With HSE06-D3(BJ)//r2SCAN+rVV10, we obtain for the reaction O-H* + MoO2Cl2 → O-MoO2Cl* + HCl at a full inhibitor layer of (dimethylamino)trimethylsilane (bound by SiMe3(NMe2) + H* → SiC3H9* + C2H7N; 3.1 per nm²), less one molecule per cell, on OH-terminated monoclinic HfO2(-111) (2.3 terminal and 2.3 bridging OH nm⁻²) (1.31 nm² cell) (remark: not checked against measurements; the reference layer relaxed to a lower form) an energy change of reaction from isolated reactants to adsorbed products of -1.23 eV and a reaction energy from the separated reactants to the separated products of -0.96 eV.
With optB88-vdW//r2SCAN+rVV10, we obtain for the reaction [C6H17N2Si]* + Ru(acac)2(CO)2 → [C6H17N2Si]Ru(acac)2(CO)* + CO (Ru(acac)2(CO)2 = bis(acetylacetonato)dicarbonylruthenium) at a full inhibitor layer of bis(dimethylamino)dimethylsilane (bound by SiMe2(NMe2)2 → SiC6H17N2* + ½ H2; 1.9 per nm²) on clean Ru(0001) surface (1.57 nm² cell) (remark: not checked against measurements) an energy change of reaction from isolated reactants to adsorbed products of 0.14 eV and a reaction energy from the separated reactants to the separated products of 0.47 eV.
With HSE06-D3(BJ)//r2SCAN+rVV10, we obtain for the reaction O-H* + MoO2Cl2 → O-MoO2Cl* + HCl at a full inhibitor layer of ethanol (bound by EtOH + OH* → C2H5O* + H2O; 3.4 per nm²) on OH-terminated a-MoO3 (4.1 OH/nm²) as a model for molybdenum native oxide (1.46 nm² cell) (remark: not checked against measurements; one patch of a glass that a learned potential made) an energy change of reaction from isolated reactants to adsorbed products of 0.16 eV.
Calculations on the reaction [C2H5O]* + MoO2Cl2 → Cl* + [C2H5O]MoO2Cl* at a full inhibitor layer of ethanol (bound by EtOH → C2H5O* + ½ H2; 6.7 per nm²), less one molecule per cell, on clean W(110) surface (1.48 nm² cell) with optB88-vdW//r2SCAN+rVV10 (remark: not checked against measurements; other bonds change too; the reference layer relaxed to a lower form) yield an energy change of reaction from isolated reactants to adsorbed products of -3.83 eV and a reaction energy from the separated reactants to the separated products of -0.22 eV.
Calculations on the reaction O-H* + Ru(EtCp)2 → O-Ru(EtCp)* + EtCpH (Ru(EtCp)2 = bis(ethylcyclopentadienyl)ruthenium) at a full inhibitor layer of (dimethylamino)dimethyl(3,3,3-trifluoropropyl)silane (bound by SiMe2(C2H4CF3)(NMe2) + H* → SiC5H10F3* + C2H7N; 2.1 per nm²) on amorphous SiO2 with 4.1 OH per nm² (1.45 nm² cell) with ωB97M-V//r2SCAN+rVV10 (remark: not checked against measurements; one patch of a glass that a learned potential made; the slab has a lower form) yield an energy change of reaction from isolated reactants to adsorbed products of 1.32 eV.
With optB88-vdW//r2SCAN+rVV10, we obtain for the reaction [C4H4N]* + MoO2Cl2 → Cl* + [C4H4N]MoO2Cl* at a full inhibitor layer of pyrrole (bound by pyrrole → C4H4N* + ½ H2; 3.9 per nm²), less one molecule per cell, on clean TiN (100) facet (1.78 nm² cell) (remark: not checked against measurements; in the adsorbed product the ligand only bridges to the surface) an energy change of reaction from isolated reactants to adsorbed products of -3.37 eV.